Computed values

Q: What does LC-ωPBE-D3(BJ)/SMD//B3LYP-D4 give for the scission of the Si-N bond of Si(NH2)2F-NHSiH3 (a Si3N4 model cluster) by HF2⁻ in aqueous solution (6 additional explicit water molecules, 1 M etchant, associative mechanism) (remark: this method missed its lab check; probably overstates the barrier, as another protonated group would leave first; ωB97M-V's Si-N barriers are far below those from measured etch rates)?
A: The activation free energy at 25 °C (largest rise from the reactants or any earlier minimum) is 49.8 kJ mol⁻¹ and the log₁₀(k_TST/s⁻¹) per bond (25 °C, [etchant] = 1 M) is 4.1.

Task: estimate the r²SCAN-D4/SMD//B3LYP-D4 result for the scission of the Si-N bond of Si(NHSiH3)2(OH)-NHSiH3 (a Si3N4 model cluster) by OH⁻ in aqueous solution (1 M etchant, 3 more waters treated explicitly, associative channel, distinct from the lowest-lying path found) (remark: this method missed its lab check; ωB97M-V's Si-N barriers are far below those from measured etch rates).
Answer: activation free energy at 25 °C (largest rise from the reactants or any earlier minimum) 56.0 kJ mol⁻¹

Q: What does LC-ωPBE-D3(BJ)/SMD//B3LYP-D4 give for the aqueous oxidation of the Si-Si bond of Si(SiH3)(NH2)(OH)-SiH3 (a cluster model of silicon with nitrogen) by H2O2 (3 further explicit waters, etchant at 1 mol/L, multistep oxidation) (remark: this method missed its lab check)?
A: The activation free energy at 25 °C (largest rise from the reactants or any earlier minimum) is 78.8 kJ mol⁻¹ and the log₁₀(k_TST/s⁻¹) per bond (25 °C, [etchant] = 1 M) is -1.0.

Q: What does ωB97M-V/C-PCM//B3LYP-D4 give for the SiON wet-etch step in which HF cleaves the Si-O bond of the model cluster Si(NH2)2(OH)-OSiH3 in water (3 additional explicit water molecules, 1 M etchant, associative mechanism) (remark: this method missed its lab check; probably overstates the barrier, as another protonated group would leave first)?
A: The activation free energy at 25 °C (largest rise from the reactants or any earlier minimum) is 71.2 kJ mol⁻¹ and the log₁₀(k_TST/s⁻¹) per bond (25 °C, [etchant] = 1 M) is 0.3.

Q: What does ωB97M-V/SMD//B3LYP-D4 give for aqueous Sc-O scission with F⁻ as the etching species (Sc(OH)F(H2O)-OSc(OH)2(H2O) cluster for Sc2O3) (microsolvated by 3 additional H2O, etchant at 1 M, associative route (new group binds the metal first), not the lowest identified) (remark: this method missed its lab check; the metal has fewer neighbors than in many solids, so may react far more easily than its film; the metal may hold too few waters; ωB97M-V's barriers on metals are below measured ones; forms with a further bridge, which can be much lower, were left out)?
A: The activation free energy at 25 °C (largest rise from the reactants or any earlier minimum) is 53.0 kJ mol⁻¹.

Task: estimate the PBE0-D3(BJ)/SMD//B3LYP-D4 result for the aqueous-phase hydrolysis of the Si-C linkage by H3O⁺ in the Si(OH)F2-CH3 cluster representing a low-κ organosilicate dielectric (3 additional explicit water molecules, 1 M etchant, associative mechanism) (remark: this method missed its lab check; probably too high, as the hydronium must stay beside the bond).
Answer: activation free energy at 25 °C (largest rise from the reactants or any earlier minimum) 185.9 kJ mol⁻¹ and log₁₀(k_TST/s⁻¹) per bond (25 °C, [etchant] = 1 M) -19.8

Task: estimate the PBE0-D3(BJ)/SMD//B3LYP-D4 result for Si–N bond cleavage in Si(NH2)3-N(CH3)2 (a cluster model of SiCN) by OH⁻ in aqueous solution (3 additional explicit water molecules, 1 M etchant, associative mechanism) (remark: this method missed its lab check; ωB97M-V's Si-N barriers are far below those from measured etch rates).
Answer: activation free energy at 25 °C (largest rise from the reactants or any earlier minimum) 69.9 kJ mol⁻¹ and log₁₀(k_TST/s⁻¹) per bond (25 °C, [etchant] = 1 M) 0.5

Task: estimate the LC-ωPBE-D3(BJ)/SMD//B3LYP-D4 result for the aqueous cleavage of the Ge-Si bond of GeH(GeH3)(SiH3)-SiH3 (a cluster model of SiGe) by water (3 further explicit waters, in pure water, direct path with no adduct) (remark: this method missed its lab check; ωB97M-V's barriers for Ge and SiGe are far above those from measured etch rates).
Answer: activation free energy at 25 °C (largest rise from the reactants or any earlier minimum) 209.2 kJ mol⁻¹ and log10 of the reaction rate per bond in 1/s from the Eyring equation for pure water at 25 °C -23.9

Q: What does ωB97M-V/C-PCM//B3LYP-D4 give for Si–N bond cleavage in Si(NH2)3-NHSi(CH3)3 (a cluster model of SiCN) by HF2⁻ in aqueous solution (3 additional explicit water molecules, 1 M etchant, associative mechanism) (remark: this method missed its lab check; probably overstates the barrier, as another protonated group would leave first; ωB97M-V's Si-N barriers are far below those from measured etch rates)?
A: The activation free energy at 25 °C (largest rise from the reactants or any earlier minimum) is 54.7 kJ mol⁻¹ and the log₁₀(k_TST/s⁻¹) per bond (25 °C, [etchant] = 1 M) is 3.2.

Q: What does ωB97M-V/C-PCM//B3LYP-D4 give for the aqueous cleavage of the Ta-O bond of TaO(OH)2-OTaO(OH)2 (a cluster model of Ta2O5) by acid hydrolysis with H3O⁺ (6 further explicit waters, etchant at 1 mol/L, hydrolysis) (remark: this method missed its lab check; the metal has fewer neighbors than in many solids, so may react far more easily than its film; the metal may hold too few waters; ωB97M-V's barriers on metals are below measured ones; forms with a further bridge, which can be much lower, were left out)?
A: The activation free energy at 25 °C (largest rise from the reactants or any earlier minimum) is 130.9 kJ mol⁻¹ and the log₁₀(k_TST/s⁻¹) per bond (25 °C, [etchant] = 1 M) is -10.1.

Task: estimate the PBE0-D3(BJ)/SMD//B3LYP-D4 result for the aqueous cleavage of the Ge-Si bond of GeHF2-SiH3 (a cluster model of SiGe) by F⁻ (3 further explicit waters, etchant at 1 mol/L, an alternative to the lowest path found, associative path) (remark: this method missed its lab check; rough, as a constrained structure stands in for a saddle; ωB97M-V's barriers for Ge and SiGe are far above those from measured etch rates).
Answer: activation free energy at 25 °C (largest rise from the reactants or any earlier minimum) 150.2 kJ mol⁻¹

Q: What does DLPNO-CCSD(T)/CBS//B3LYP-D4 plus ωB97M-V/SMD solvation give for Si–Si bond cleavage in the silicon cluster model SiH3-SiH3 by NH3 in water (extra explicit H2O: 3, etchant: 1 mol/L, pathway: direct, no adduct) (remark: this method missed its lab check)?
A: The activation free energy at 25 °C (largest rise from the reactants or any earlier minimum) is 155.9 kJ mol⁻¹ and the log₁₀(k_TST/s⁻¹) per bond (25 °C, [etchant] = 1 M) is -14.5.